bare Ru(0001), Cl atom (bonded to Si, and to Ru of the surface) of intact adsorbed SiMe3Cl, coverage 0.99 per nm² / r²SCAN ΔSCF on r²SCAN+rVV10 geometries (remark: its lab check passed, but had no case like this; at best metastable, as a reacted form is lower) / EB(Cl 2p3/2) (EF = 0, calibrated to one experimental line) 199.77 eV